First-principles data

Formula, Symmetry, Case, Functional, Remark, Result
ordered Ga1.5Al0.5NP, P1, "Al_P^0 center (site 3 of 4), periodic cell with 32 atoms", HSE06, -, calculated occupied-unoccupied gap 0.000 eV
L12 ZrAl3, -, "Lu_Zr center, 1/8 substitution", r2SCAN, -, density of states N(E) averaged over approximately EF ± 0.4 eV 0.387 states/eV per atom
Pt2Cu5Ge, Pbam, "Cu_Ge^0 center, periodic cell with 32 atoms", r2SCAN, -, density of states N(E) averaged over approximately EF ± 0.4 eV 0.281 states/eV per atom
Ti5Pd3, P4/mmm, "neutral Pd-on-Ti antisite (site 2 of 3), 32-atom cell, Ti-rich", r2SCAN, -, E_f 1.49 eV
CaFeSbO5, C2/c, "Mn_Fe center, 1/4 substitution", r2SCAN, -, net spin magnetisation per cell 1 Bohr magnetons; largest local spin magnetic moment μ_spin 3.835 Bohr magnetons
NbMoGe4, C2/m, -, PBEsol, without LO-TO splitting, highest phonon wavenumber at q = 0 (without LO–TO splitting) 253 cm⁻¹
Hf8Sn, I4/mmm, "(110) surface, 13.4 Å film", PBEsol, -, surface energy per unit area 2.09 J m⁻²
La4AgIn, P4/mmm, -, OFR2, -, density of states N(E) averaged over approximately EF ± 0.2 eV 1.286 states/eV per atom